DFT results

[vdW-DF2] tetragonal PbTiO3, +1% biaxial strain in the (001) plane: calculated bandgap = 1.79 eV
[DFT-LDA] MoB (P-6m2): calculated bandgap = 0.00 eV [observed: MoB (phase not stated): band gap 0 eV (a metal, no gap)]
[rSCAN] face-centered cubic Ru: calculated bandgap = 0.00 eV [observed: Ru (phase not stated): band gap 0 eV (a metal, no gap)]
[HSE06@PBE] rutile SnO2 (P42/mnm), +4.5% biaxial strain in the (001) plane: calculated bandgap = 2.32 eV [observed: unstrained SnO2 (P42/mnm): band gap 3.62 eV (300 K)]
[PBE+D3(BJ)] rock-salt CaSe (Fm-3m), at 6 GPa: calculated bandgap = 1.70 eV [observed: CaSe (NaCl structure, Fm-3m) at ambient pressure: band gap 3.85 eV (2 K, indirect, X-Gamma)]
[TASK] sphalerite (ZnS), +3% uniaxial strain along [001], other dimensions held: calculated bandgap = 3.72 eV [observed: unstrained ZnS (sphalerite, F-43m): band gap 3.6 eV]
[GGA-PBE] hcp Re (P63/mmc), +2.4% biaxial strain in the (0001) plane: calculated bandgap = 0.00 eV [observed: unstrained Re (P63/mmc): band gap 0 eV (a metal, no gap)]
[HSE06 hybrid DFT] InBSb2 (P-4m2): calculated bandgap = 0.00 eV